| compound | symmetry | system | method | remark | substitution energy E$_{sub}$ [eV] |
|---|---|---|---|---|---|
| Rh$_4$MgCa$_2$As$_3$ | P$\bar{4}$m2, #115 | $\mathrm{Si_{As}}$ center (4-fold site), 1 out of 12 | MACE-MPA-0 (machine-learned potential) | - | -0.06 |
| In$_3$CuSr | I4mm, #107 | $\mathrm{Ba_{Sr}}$ center, 1 out of 5 | HSE06 hybrid DFT | - | -0.13 |
| MoCaO$_4$ | I4$_1$/amd, #141 | vanadium substituting for Mo, 1 out of 6 | HSE06 hybrid DFT | - | 1.15 |
| Sn$_2$CuNi | P$\bar{3}$m1, #164 | $\mathrm{Pb_{Sn}}$ center, 1 out of 18 | HSE06 hybrid DFT | - | 0.51 |
| Co2AlSi2 | P-3m1 | Ni substituting for Co, 1 in 18 | DFT (PBEsol) | - | 0.00 |
| In$_2$TaTi$_3$ | P4/mmm, #123 | $\mathrm{Nb_{Ta}}$ center, 1 out of 4 | HSE06 hybrid DFT | - | -0.09 |
| Al$_5$NiTi | R3m, #160 | $\mathrm{Cd_{Al}}$ center (site 5 of 5), 1 out of 20 | HSE06 hybrid DFT | - | 0.93 |
| AgK$_2$Sb | Cmcm, #63 | $\mathrm{Zn_{Ag}}$ center, 1 out of 8 | HSE06 hybrid DFT | doubtful: it includes the strain energy of another functional's geometry | 1.00 |
| HgCd$_5$S$_2$Te$_4$ | P3m1, #156 | $\mathrm{As_{Te}}$ center (site 4 of 4), 1 out of 12 | N12 | - | 1.14 |
| Mo$_2$Ta$_2$Se$_5$Te$_3$ | P3m1, #156 | $\mathrm{I_{Te}}$ center (site 1 of 3), 1 out of 9 | MACE-MPA-0 (machine-learned potential) | doubtful: it includes the strain energy of another functional's geometry | 0.03 |
| AgCoRu$_6$ | P4/mmm, #123 | $\mathrm{Au_{Ag}}$ center, 1 out of 4 | DFT-LDA | doubtful: it includes the strain energy of another functional's geometry | -0.68 |
| In$_3$N$_2$P | Cmc2$_1$, #36 | $\mathrm{Ti_{In}}$ center (site 3 of 3), 1 out of 12 | PET-OMat-S (machine-learned potential) | - | -1.88 |
| Pt2Ni12Ge7 | P-6 | Si substituting for Ge (site 1 of 3), 1 in 14 | HSE06 hybrid DFT | doubtful: it includes the strain energy of another functional's geometry | -0.63 |
| LaSbO$_4$ | C2/c, #15 | $\mathrm{Sr_{La}}$ center, 1 out of 8 | r2SCAN meta-GGA | - | 4.19 |
| trirutile VTa$_2$O$_6$ | - | $\mathrm{Se_{O}}$ center (site 2 of 2), 1 out of 24 | HSE06 hybrid DFT | not the ground state | 6.09 |
| SbP$_5$ | Cm, #8 | $\mathrm{As_{P}}$ center (site 2 of 5), 1 out of 30 | rVV10 | - | 0.01 |